{"compound": "rhombohedral CaSnCl6", "space_group": "No. 148", "method": "SCAN+rVV10", "heat of formation [eV per atom]": -1.74}